Computed values

crystal  system  method  remark  initial-state O 1s binding-energy shift (relative to its element's mean in the defect-free film) [eV]  initial-state O 1s binding-energy shift (relative to the same atom without the defect) [eV]
a-InGaZnO4 cooled at a rate of 3 × 10¹² K/s  O atom (bonded to 1 In, 1 Ga and 1 Zn; to 1 In, 1 Ga and 2 Zn without the defect; 2.62 Å from the defect) at interstitial H (charge -1; as H on metal; nearest metals Zn at 1.6 Å, Zn at 1.7 Å, Ga at 2.7 Å, In at 2.9 Å and In at 3.3 Å)  r²SCAN  not checked against measurements; a learned potential made the glass; usually not the lowest form at this charge; without the cell's charged background, about 0.2 eV higher per unit of positive charge; with the core hole its sign may differ  -0.21  -0.59